Simulation summary

## La2RhBi4 in #115, silicon-for-bismuth substitution (Si_{Bi}) (site 2 of 3), 1-in-16 replacement
r²SCAN results
substitution energy: 1.44 eV

## NiWO4 (010) in #13, thickness t = 5.6 Å
MACE-MPA-0 (machine-learned potential) results
remark: not the ground state
surface energy: 1.04 J/m²

## Mg2ZrPt3 in #164, cadmium-for-magnesium substitution (Cd_{Mg}) (site 3 of 3), 1-in-12 replacement
HSEsol results
density of states within about 0.4 eV of the Fermi level: 0.396 states/eV per atom

## SrAu3Zn2 in #191
r²SCAN results
formation energy: -0.50 eV per atom

## Y4AgZn (110) in #123, thickness t = 12.5 Å
GGA-PBEsol results
surface energy: 1.03 J/m²

## Fe5Co2Pt2Ni in P4mm
r²SCAN results
net magnetic moment: 2.08 μB per atom

## Ti3PdAl2 in #65, gold-for-palladium substitution (Au_{Pd}), 1-in-6 replacement
MS0 results
density of states within about 0.4 eV of the Fermi level: 0.891 states/eV per atom

## scheelite-type LaAsO4, tin-for-arsenic substitution (Sn_{As}), 1-in-4 replacement
r²SCAN results
substitution energy: 2.34 eV

## Cs2ThI6 in #225
MVS results
calculated smallest direct gap: 3.860 eV

## Tl2MnSnCl6 in R-3
BEEF-vdW results
remark: not the ground state
net magnetic moment: 0.50 μB per atom

## Ca2CdO3 (001) in #71, thickness t = 5.0 Å
HSE results
electron affinity: 1.80 eV

## thortveitite-type Y2Si2O7
MACE-MPA-0 (machine-learned potential) results
bulk modulus: 133 GPa
experiment: Y2Si2O7 (γ, P21/c): bulk modulus = 112 GPa (ceramic)

## CaOBr in #12, 2D sheet, 2 monolayers
HSE06+D3 results
remark: doubtful
mean electron effective mass: 0.83 electron masses

## BeCdSe2 in #122, boron-for-beryllium substitution (B_{Be}), 1-in-8 replacement
HSE results
calculated widest gap near the Fermi level: 2.469 eV
calculated gap between filled and empty levels: 0.000 eV

## Ti6CN3 (100) in #11, thickness t = 8.0 Å
LDA results
work function: 3.21 eV

## Sr2Au6Ge3 in #157, neutral strontium monovacancy (V_{Sr}), 33-site supercell, all Δμ = 0 relative to the elemental phases
r²SCAN results
remark: doubtful
formation energy: 3.56 eV

## BaIn2Ga (010) in #38, thickness t = 7.6 Å
HSEsol results
calculated band gap: 0.00 eV

## In3Ga3PSb5 in #8, boron-for-gallium substitution (B_{Ga}) (site 1 of 3), with 11.1% boron
r²SCANh results
remark: doubtful: differences from other cells or methods may come from unequal k-meshes, smearings or other settings
calculated widest gap near the Fermi level: 0.689 eV
calculated gap between filled and empty levels: 0.689 eV

## Ge7C in #44, neutral germanium monovacancy (V_{Ge}) (site 5 of 7), 32-atom host supercell
r²SCAN results
remark: doubtful: the result may have an error that comes from the set-up or the analysis
mean outward shift of the defect site's first shell of neighbours: 0.576 Å

## CsK2At3 (10-10) in #164, thickness t = 9.0 Å
r²SCAN+rVV10 results
calculated band gap: 2.76 eV

## NaPoSe2 (001) in #141, thickness t = 11.9 Å
GGA-PBEsol results
surface energy: 0.34 J/m²

## Y2IrPdC in P4/mmm, neutral Pd vacancy, 40-atom cell, from the pure elements
OFR2 results
remark: doubtful: it includes the strain energy of another functional's geometry
formation energy: 1.38 eV

## LaAu10Ag2 in #2
HISS results
density of states within about 0.4 eV of the Fermi level: 0.243 states/eV per atom

## Sc3Cu2Al7 in #12, neutral aluminum monovacancy (V_{Al}) (6-fold site), 36-site supercell, all Δμ = 0 relative to the elemental phases
HSE results
remark: doubtful: it includes the strain energy of another functional's geometry
formation energy: 1.69 eV